DFT results

tetragonal vanadium germanide V5Ge3 (I4/mcm, No. 140) by vdW-DF2 → formation energy -0.12 eV/atom [lab value: formation enthalpy -331.8 kJ/mol, or -0.4299 eV/atom (tetragonal, 298 K)]
LiSrAl3N4 (P-1) by PBE0 → formation energy -1.25 eV/atom
double perovskite Ba2YbTaO6 by HSE06, corrected for spin-orbit coupling → formation energy -3.23 eV/atom
AuCu3-type LuPd3 by r²SCAN → formation energy -0.92 eV/atom